r2SCAN predicts that orthorhombic SnGa₂AuSr [No. 44] has a density ρ of 7.78 g cm⁻³.
r2SCAN predicts that monoclinic In₃Zn₂Ba₈ [No. 10] has a density ρ of 4.86 g cm⁻³.
r2SCAN predicts that orthorhombic Cu₄Ge [No. 74] has a density ρ of 8.82 g cm⁻³.
r2SCAN predicts that tetragonal YLaF₆ [No. 84] has a density ρ of 4.87 g cm⁻³.